Calculated properties

Cr2 Li3 Se6 Ti1 in C2/m by DFT (r2SCAN) → 300 K effective density of valence-band states N_V 3.6e+20 per cm³, energy offset ΔE to the next same-spin valence band 0.64 eV, separation of the valence-band edges of the two spin channels 0.74 eV